Computed values

crystal, space group, system, theory, remark, result
Se3 Te5 W4, "P3m1, no. 156", -, rev-vdW-DF2, -, volume 23.5 Å³ per atom
Pb6 S7 Sn1, "R3̄, no. 148", -2% uniaxial strain along [11-20], DFT (PBEsol), -, lattice constant c 10.28 Å; density 7.454 g/cm³; mean distance to the nearest neighbour 2.908 Å; shortest distance from S to its first shell of neighbours 2.880 Å; longest distance from S to its first shell of neighbours 2.974 Å; mean transverse strain 0.703 %
Ba1 F8 Sr3, "R3̄m, no. 166", -, PET-MAD-S 1.6+D3(BJ) (machine-learned potential), -, volume 16.9 Å³ per atom
ZrTi2SnTe8, C2/m, -0.75% uniaxial strain along [010], PBE+D3(BJ), -, lattice constant a 12.63 Å; lattice constant b 7.755 Å; lattice constant c 9.236 Å; density 6.555 g/cm³; mean distance to the nearest neighbour 2.795 Å; shortest distance from Sn to its first shell of neighbours 2.936 Å
2H delafossite CuAlO₂, -, -1.2% biaxial strain in the (0001) plane, DFT (PBEsol), -, strain normal to the (0001) plane 0.388 %
Li1 Na1 O4 Ta2, "P3̄m1, no. 164", +1.6% biaxial strain in the (0001) plane, DFT (PBE), -, computed band gap 1.19 eV
Ta5Ge3, I4/mcm, -1% uniaxial strain along [110], DFT (PBE), -, "density of states within about 0.4 eV of the Fermi level 0.383 states/eV per atom; energy relative to the unstrained cell 1.455 meV/atom; uniaxial stress, positive in tension -2.799 GPa"
Mg1 Se4 Zn3, "Pmm2, no. 25", -, DFT (PBE), -, mean electron mass 0.12 electron masses
Ir1 Si2 V1, "Pmc2₁, no. 26", -3% biaxial strain in the (001) plane, DFT (r2SCAN), -, lattice constant a 3.769 Å; lattice constant b 4.403 Å; lattice constant c 6.322 Å; density 9.474 g/cm³; mean distance to the nearest neighbour 2.304 Å; shortest distance from Si to its first shell of neighbours 2.294 Å
C3 Ge2 Si5, "I4̄m2, no. 119", -3% biaxial strain in the (001) plane, DFT (PBEsol), -, volume 13.3 Å³ per atom
Hf1 N2 Ta1, "P6̄m2, no. 187", +1.5% uniaxial strain along [0001], PET-OMAD-S (machine-learned potential), -, lowest optical phonon at the zone centre (negative if imaginary) 109.3 cm⁻¹
Ni1 Rh2, "Immm, no. 71", -, MACE-MPA-0 (machine-learned potential), -, volume 13.3 Å³ per atom
Ba2 O6 Ti1 Zr1, "P4/mmm, no. 123", +0.8% uniaxial strain along [001], rigid-ion Morse (force field), -, volume 13.8 Å³ per atom
Hf1 O4 Zr1, "Pc, no. 7", at 3 GPa, HSEsol, -, computed smallest direct gap 5.372 eV
Bi2 S1 Sb1 Te2, "P3̄m1, no. 164", -, DFT (PBE), -, energy of formation -0.05 eV per atom
Pb4 Sn1 Te5, "I4/mmm, no. 139", -, PET-MAD-S 1.6 (machine-learned potential), -, elastic constant C44 9.86 GPa; Poisson's ratio (Hill average) 0.277; longitudinal speed of sound in a polycrystal 2.938 km/s; transverse speed of sound in a polycrystal 1.632 km/s; elastic Debye temperature 166.0 K
Ni₂SiO₄ spinel, -, spins ferromagnetic, PBEsol+U, -, net moment 0.57 μB per atom
Ge4 Ta1 Ti1, "F222, no. 22", -, DFT (r2SCAN), -, density of states within about 0.2 eV of the Fermi level 0.318 states/eV per atom
AgScO2, I41/amd, -, DFT (LDA), doubtful: the gap is so narrow that the bands may be inverted, mean electron mass 0.36 electron masses
TiPtS4, P2/m, -, rev-vdW-DF2, -, hole mass (harmonic mean over directions) 0.498 m_e
Li2 Ni1 Pt1 Zn4, "R3̄m, no. 166", -, PET-OMat-S (machine-learned potential), -, volume 13.5 Å³ per atom
Gd1 Ge2 Ru2, "I4/mmm, no. 139", -0.5% biaxial strain in the (001) plane, r2SCAN+rVV10, -, density of states within about 0.2 eV of the Fermi level 0.529 states/eV per atom; spin polarisation near the Fermi level -4.42 %; largest spin moment on one atom 6.832 μB
L12 Fe₃Ni, "Pm3̄m, no. 221", on the lattice of Fe3Pt, DFT (LDA), "doubtful: the cells may be in different spin or electronic states, so their differences needn't come from the stated change", net moment 1.43 μB per atom
Ca1 Hf1 O8 V2, "I4̄m2, no. 119", -, PBE+U, -, net moment 0.00 μB per atom